AlP (F-43m) with a substitutional cadmium concentration of 1.5×10²¹ cm⁻³ (6.25% of the aluminum sublattice), non-SOC calculation, ordered array of neutral impurities, host at its undoped r2SCAN lattice constants; r2SCAN meta-GGA (remark: the same calculation in HSE06 missed its lab check); calculated change in the band gap (undoped host with as many holes in jellium): 0.053 eV; optical effective mass (undoped host with as many holes in jellium): 0.672 m_e; unscreened plasma energy (undoped host with as many holes in jellium): 1.77 eV
GaP (F-43m) with Cd on 1.56% of the Ga sites (3.9×10²⁰ cm⁻³), periodic array of neutral dopants, at the undoped r2SCAN lattice, no spin-orbit coupling; TASK on r2SCAN geometries (remark: the same calculation in HSE06 missed its lab check); calculated change in the band gap (undoped host with as many holes in jellium): 0.012 eV; optical effective mass (undoped host with as many holes in jellium): 0.424 m_e; unscreened plasma energy (undoped host with as many holes in jellium): 1.12 eV
α-Ga₂O₃:Ge (R-3c) with 1.56% of Ga replaced by Ge (6.5 × 10^20 cm^-3), non-SOC calculation, ordered array of neutral impurities, host at its undoped r2SCAN lattice constants; TASK on r2SCAN geometries (remark: the same calculation in HSE06 missed its lab check); calculated change in the band gap (undoped host with as many electrons in jellium): -0.018 eV; optical effective mass (undoped host with as many electrons in jellium): 0.387 m_e; unscreened plasma energy (undoped host with as many electrons in jellium): 1.52 eV
GaAlAs₂ in the P-4m2 structure with 12.5% Be occupancy of the Ga sublattice (1.4×10²¹ cm⁻³), periodically doped ordered alloy, neutral impurities, r2SCAN cell parameters from before doping, excluding SOC; HSE06 on r2SCAN geometries (remark: this method missed its lab check); calculated change in the band gap (undoped host with as many holes in jellium): -0.009 eV; rise of the absorption edge (undoped host with as many holes in jellium): 0.376 eV; optical effective mass (undoped host with as many holes in jellium): 0.494 m_e; unscreened plasma energy (undoped host with as many holes in jellium): 1.95 eV
Ga-site-doped GaSb (F-43m) with 5.5×10²⁰ Be atoms per cm³ (3.12% of that sublattice), periodic doping, neutral charge state, lattice vectors held at pristine r2SCAN+rVV10 values, SOC off; TASK on r2SCAN geometries (remark: the same calculation in HSE06 missed its lab check); calculated change in the band gap (undoped host with as many holes in jellium): 0.001 eV; rise of the absorption edge (undoped host with as many holes in jellium): 0.505 eV; optical effective mass (undoped host with as many holes in jellium): 0.307 m_e; unscreened plasma energy (undoped host with as many holes in jellium): 1.57 eV
InGaZnO₄:Hf (R3m) at a doping concentration of 4.9×10²⁰ cm⁻³ (4% of In replaced), Ga and Zn in different layers, q = 0 dopant with periodic images, r2SCAN lattice of the undoped host, site point group 3m, no SOC; r2SCAN meta-GGA (remark: the same calculation in HSE06 missed its lab check; another form is close in energy, and other methods may prefer it); calculated change in the band gap (undoped host with as many electrons in jellium): -0.001 eV; rise of the absorption edge (undoped host with as many electrons in jellium): 0.795 eV; optical effective mass (undoped host with as many electrons in jellium): 0.354 m_e; unscreened plasma energy (undoped host with as many electrons in jellium): 1.38 eV
Sb-site-doped InSb (F-43m) with 2.3×10²⁰ C atoms per cm³ (1.56% of that sublattice), periodic doping, neutral charge state, lattice vectors held at pristine r2SCAN+rVV10 values, SOC off; r2SCAN meta-GGA (remark: the same calculation in HSE06 missed its lab check); calculated change in the band gap (undoped host with as many holes in jellium): 0.002 eV; rise of the absorption edge (undoped host with as many holes in jellium): 0.259 eV; optical effective mass (undoped host with as many holes in jellium): 0.365 m_e; unscreened plasma energy (undoped host with as many holes in jellium): 0.922 eV
P-site-doped AlP (F-43m) with 7.6×10²⁰ Te atoms per cm³ (3.12% of that sublattice), non-SOC calculation, ordered array of neutral impurities, host at its undoped r2SCAN lattice constants; TASK on r2SCAN geometries (remark: the same calculation in HSE06 missed its lab check); calculated change in the band gap (undoped host with as many electrons in jellium): -0.049 eV; optical effective mass (undoped host with as many electrons in jellium): 0.400 m_e; unscreened plasma energy (undoped host with as many electrons in jellium): 1.62 eV
O-substituted cubic BN (F-43m) ([O] = 2.7×10²¹ cm⁻³, 3.12% of N sites), non-SOC calculation, ordered array of neutral impurities, host at its undoped r2SCAN lattice constants; r2SCAN meta-GGA (remark: the same calculation in HSE06 missed its lab check); calculated change in the band gap (undoped host with as many electrons in jellium): -0.023 eV; optical effective mass (undoped host with as many electrons in jellium): 0.441 m_e; unscreened plasma energy (undoped host with as many electrons in jellium): 2.88 eV
3C-SiC (space group F-43m) doped with 3.0×10²¹ cm⁻³ Se occupying 6.25% of the C sites, non-SOC calculation, ordered array of neutral impurities, host at its undoped r2SCAN lattice constants; r2SCAN meta-GGA (remark: the same calculation in HSE06 missed its lab check); calculated change in the band gap (undoped host with as many electrons in jellium): -0.056 eV; optical effective mass (undoped host with as many electrons in jellium): 0.461 m_e; unscreened plasma energy (undoped host with as many electrons in jellium): 4.25 eV
AlAs (F-43m) with Zn on 6.25% of the Al sites (1.4×10²¹ cm⁻³), periodic array of neutral dopants, at the undoped r2SCAN lattice, no spin-orbit coupling; TASK on r2SCAN geometries (remark: the same calculation in HSE06 missed its lab check); calculated change in the band gap (undoped host with as many holes in jellium): 0.056 eV; optical effective mass (undoped host with as many holes in jellium): 0.579 m_e; unscreened plasma energy (undoped host with as many holes in jellium): 1.80 eV
anatase TiO₂:H (I41/amd) with H_O on 3.12% of O sites, 1.8×10²¹ cm⁻³, non-SOC calculation, ordered array of neutral impurities, host at its undoped r2SCAN lattice constants; LAK on r2SCAN geometries (remark: the same calculation in HSE06 missed its lab check); calculated change in the band gap (undoped host with as many electrons in jellium): 0.086 eV; optical effective mass (undoped host with as many electrons in jellium): 1.14 m_e; unscreened plasma energy (undoped host with as many electrons in jellium): 1.49 eV
Sb-doped 2H-MoS₂ (P63/mmc) with 2.08% of S sites substituted (7.7×10²⁰ cm⁻³), periodically doped bulk layered solid, neutral dopants, cell held at the pristine r2SCAN+rVV10 size and shape, no spin-orbit interaction; LAK on r2SCAN+rVV10 geometries (remark: the same calculation in HSE06 missed its lab check); calculated change in the band gap (undoped host with as many holes in jellium): 0.005 eV; optical effective mass (undoped host with as many holes in jellium): 0.855 m_e; unscreened plasma energy (undoped host with as many holes in jellium): 1.11 eV
crystalline Si₃Ge (P-4m2) with 7.5×10²⁰ cm⁻³ of Tl impurities at 6.25% Ge-site occupancy, periodically doped ordered alloy, neutral impurities, r2SCAN cell parameters from before doping, excluding SOC; TASK on r2SCAN geometries (remark: the same calculation in HSE06 missed its lab check); calculated change in the band gap (undoped host with as many holes in jellium): 0.017 eV; optical effective mass (undoped host with as many holes in jellium): 0.316 m_e; unscreened plasma energy (undoped host with as many holes in jellium): 1.81 eV
3C-SiC (F-43m) with S on 1.56% of the Si sites (7.6×10²⁰ cm⁻³), periodic array of neutral dopants, at the undoped r2SCAN lattice, site symmetry -43m, no spin-orbit coupling; r2SCAN meta-GGA (remark: the same calculation in HSE06 missed its lab check; another form is close in energy, and other methods may prefer it); calculated change in the band gap (undoped host with as many electrons in jellium): -0.013 eV; optical effective mass (undoped host with as many electrons in jellium): 0.371 m_e; unscreened plasma energy (undoped host with as many electrons in jellium): 2.37 eV
rutile GeO2 (P42/mnm) with Cl on 2.08% of the O sites (1.5×10²¹ cm⁻³), periodic array of neutral dopants, at the undoped r2SCAN lattice, no spin-orbit coupling; r2SCAN meta-GGA (remark: the same calculation in HSE06 missed its lab check); calculated change in the band gap (undoped host with as many electrons in jellium): 0.002 eV; rise of the absorption edge (undoped host with as many electrons in jellium): 1.526 eV; optical effective mass (undoped host with as many electrons in jellium): 0.491 m_e; unscreened plasma energy (undoped host with as many electrons in jellium): 2.05 eV
ZnSe (F-43m) with I on 1.56% of the Se sites (3.4×10²⁰ cm⁻³), periodic array of neutral dopants, at the undoped r2SCAN lattice, no spin-orbit coupling; TASK on r2SCAN geometries (remark: the same calculation in HSE06 missed its lab check); calculated change in the band gap (undoped host with as many electrons in jellium): -0.018 eV; rise of the absorption edge (undoped host with as many electrons in jellium): 0.831 eV; optical effective mass (undoped host with as many electrons in jellium): 0.320 m_e; unscreened plasma energy (undoped host with as many electrons in jellium): 1.22 eV
Te-site-doped CdTe (F-43m) with 9.0×10²⁰ I atoms per cm³ (6.25% of that sublattice), periodic doping, neutral charge state, lattice vectors held at pristine r2SCAN+rVV10 values, SOC off; HSE06 on r2SCAN geometries (remark: this method missed its lab check); calculated change in the band gap (undoped host with as many electrons in jellium): -0.076 eV
BAs (F-43m) with Se on 6.25% of the As sites (2.3×10²¹ cm⁻³), periodic array of neutral dopants, at the undoped r2SCAN lattice, no spin-orbit coupling; r2SCAN meta-GGA (remark: the same calculation in HSE06 missed its lab check); calculated change in the band gap (undoped host with as many electrons in jellium): -0.019 eV; optical effective mass (undoped host with as many electrons in jellium): 0.404 m_e; unscreened plasma energy (undoped host with as many electrons in jellium): 2.79 eV
Sb-site-doped GaSb (F-43m) with 5.5×10²⁰ Ge atoms per cm³ (3.12% of that sublattice), periodic doping, neutral charge state, lattice vectors held at pristine r2SCAN+rVV10 values, SOC off; TASK on r2SCAN geometries (remark: the same calculation in HSE06 missed its lab check); calculated change in the band gap (undoped host with as many holes in jellium): 0.001 eV; rise of the absorption edge (undoped host with as many holes in jellium): 0.505 eV; optical effective mass (undoped host with as many holes in jellium): 0.307 m_e; unscreened plasma energy (undoped host with as many holes in jellium): 1.57 eV
As-site-doped AlAs (F-43m) with 6.8×10²⁰ Si atoms per cm³ (3.12% of that sublattice), non-SOC calculation, ordered array of neutral impurities, host at its undoped r2SCAN lattice constants; HSE06 on r2SCAN geometries (remark: this method missed its lab check); calculated change in the band gap (undoped host with as many holes in jellium): 0.004 eV; optical effective mass (undoped host with as many holes in jellium): 0.529 m_e; unscreened plasma energy (undoped host with as many holes in jellium): 1.33 eV
SiGe (F-43m) with Be on 3.12% of the Ge sites (7.3×10²⁰ cm⁻³), ordered alloy, periodic array of neutral dopants, at the undoped r2SCAN lattice, no spin-orbit coupling; HSE06 on r2SCAN geometries (remark: this method missed its lab check); calculated change in the band gap (undoped host with as many holes in jellium): -0.012 eV; optical effective mass (undoped host with as many holes in jellium): 0.345 m_e; unscreened plasma energy (undoped host with as many holes in jellium): 2.42 eV
InGaZnO₄:Ta (R3m) at a doping concentration of 7.7×10²⁰ cm⁻³ (6.25% of Zn replaced), gallium and zinc occupying different crystal layers, neutral dopant superlattice, r2SCAN cell parameters of the undoped host, site symmetry m (Cs), SOC excluded; TASK on r2SCAN geometries (remark: the same calculation in HSE06 missed its lab check); calculated change in the band gap (undoped host with as many electrons in jellium): -0.054 eV; rise of the absorption edge (undoped host with as many electrons in jellium): 1.639 eV; optical effective mass (undoped host with as many electrons in jellium): 0.603 m_e; unscreened plasma energy (undoped host with as many electrons in jellium): 2.29 eV
InGaZnO4 (R3m) with Te on 11.1% of the In sites (1.4×10²¹ cm⁻³), crystal with Ga and Zn in separate layers, periodic array of neutral dopants, at the undoped r2SCAN lattice, site symmetry m, no spin-orbit coupling; HSE06 on r2SCAN geometries (remark: this method missed its lab check; another form is close in energy, and other methods may prefer it); calculated change in the band gap (undoped host with as many electrons in jellium): -0.130 eV; rise of the absorption edge (undoped host with as many electrons in jellium): 1.257 eV; optical effective mass (undoped host with as many electrons in jellium): 0.443 m_e; unscreened plasma energy (undoped host with as many electrons in jellium): 2.06 eV
cubic BN (F-43m) with Si on 1.56% of the B sites (1.3×10²¹ cm⁻³), periodic array of neutral dopants, at the undoped r2SCAN lattice, no spin-orbit coupling; r2SCAN meta-GGA (remark: the same calculation in HSE06 missed its lab check); calculated change in the band gap (undoped host with as many electrons in jellium): -0.011 eV; optical effective mass (undoped host with as many electrons in jellium): 0.417 m_e; unscreened plasma energy (undoped host with as many electrons in jellium): 2.10 eV
AlP (F-43m) with Zn on 6.25% of the Al sites (1.5×10²¹ cm⁻³), periodic array of neutral dopants, at the undoped r2SCAN lattice, no spin-orbit coupling; LAK on r2SCAN geometries (remark: the same calculation in HSE06 missed its lab check); calculated change in the band gap (undoped host with as many holes in jellium): 0.050 eV; optical effective mass (undoped host with as many holes in jellium): 0.698 m_e; unscreened plasma energy (undoped host with as many holes in jellium): 1.73 eV
ZnTe (F-43m) with a substitutional arsenic concentration of 1.1×10²¹ cm⁻³ (6.25% of the tellurium sublattice), periodic doping, neutral charge state, lattice vectors held at pristine r2SCAN+rVV10 values, SOC off; HSE06 on r2SCAN geometries (remark: this method missed its lab check); calculated change in the band gap (undoped host with as many holes in jellium): -0.010 eV; rise of the absorption edge (undoped host with as many holes in jellium): 0.460 eV; optical effective mass (undoped host with as many holes in jellium): 0.533 m_e; unscreened plasma energy (undoped host with as many holes in jellium): 1.70 eV
InGaZnO₄ (space group R3m) doped with 1.4×10²¹ cm⁻³ Br on 2.78% of the O sites, Ga, Zn in separate layers, ordered array of neutral dopants, site adjacent to 1 Ga and 3 Zn atoms, undoped-host r2SCAN cell, site point group Cs, SOC off; LAK on r2SCAN geometries (remark: the same calculation in HSE06 missed its lab check); calculated change in the band gap (undoped host with as many electrons in jellium): 0.017 eV; rise of the absorption edge (undoped host with as many electrons in jellium): 1.343 eV; optical effective mass (undoped host with as many electrons in jellium): 0.465 m_e; unscreened plasma energy (undoped host with as many electrons in jellium): 2.01 eV
crystalline GaAlAs₂ (P-4m2) with 6.8×10²⁰ cm⁻³ of Zn impurities at 6.25% Ga-site occupancy, periodically doped ordered alloy, neutral impurities, r2SCAN cell parameters from before doping, excluding SOC; HSE06 on r2SCAN geometries (remark: this method missed its lab check); calculated change in the band gap (undoped host with as many holes in jellium): -0.014 eV; rise of the absorption edge (undoped host with as many holes in jellium): 0.247 eV; optical effective mass (undoped host with as many holes in jellium): 0.468 m_e; unscreened plasma energy (undoped host with as many holes in jellium): 1.42 eV
V-doped 2H-MoTe₂ (P63/mmc) with 4.17% of Mo sites substituted (5.4×10²⁰ cm⁻³), periodically doped bulk layered solid, neutral dopants, cell held at the pristine r2SCAN+rVV10 size and shape, no spin-orbit interaction; TASK on r2SCAN+rVV10 geometries (remark: the same calculation in HSE06 missed its lab check); calculated change in the band gap (undoped host with as many holes in jellium): 0.003 eV